{"compound": "θ-Al2O3", "space_group": "C2/m", "system": "N dopant on an O site neighboring an Al monovacancy, charge +1, spin 1/2, on the Al site with 4 O at a mean 1.77 Å and the O site with 3 Al at a mean 1.83 Å, about C1 symmetry", "method": "r²SCAN on HSE06 geometries", "total spin population on the Al atoms [electrons]": 0.03, "total spin population on the N atoms [electrons]": 0.72, "total spin population on the O atoms [electrons]": 0.25}